{"compound": "copper aluminum gallium selenide Cu2AlGaSe4", "space_group": "#82", "method": "DD-RSH-CAM", "calculated smallest direct gap [eV]": 2.300}
{"compound": "gallium aluminum arsenide GaAl2As3", "space_group": "#157", "system": "lattice fixed to that of GaAl2P3", "method": "DD-r2SCANH", "calculated smallest direct gap [eV]": 2.623}
{"compound": "rutile TiO2", "space_group": "#136", "system": "at a pressure of 2.5 GPa", "lab value": "TiO2 (rutile, P42/mnm) at ambient pressure: smallest direct gap 3.2 eV", "method": "HSE06 hybrid DFT", "calculated smallest direct gap [eV]": 3.453}
{"compound": "magnesium cadmium mercury selenide MgCd4Hg3Se8", "space_group": "#156", "system": "lattice fixed to that of MgCd4Hg3S8", "method": "HISS", "calculated smallest direct gap [eV]": 1.336}
{"compound": "InGa4P3As2", "space_group": "#160", "system": "uniaxial strain ∥ [11-20]: +0.5%", "method": "DFT (PBEsol)", "calculated smallest direct gap [eV]": 0.678}
{"compound": "rubidium lithium yttrium chloride RbLi2YCl6", "space_group": "#148", "system": "sheared by +5.4% between the [0001] and [1-100] axes", "method": "DFT (PBEsol)", "calculated smallest direct gap [eV]": 5.318}
{"compound": "dolomite (CaMgC2O6)", "system": "uniaxial strain ∥ [0001]: +0.5%", "method": "HSE06 hybrid DFT", "calculated smallest direct gap [eV]": 7.627}
{"compound": "magnesium zinc cadmium selenide Mg2ZnCdSe4", "space_group": "#8", "system": "+2% (010) biaxial strain", "method": "HSE06 hybrid DFT", "calculated smallest direct gap [eV]": 2.370}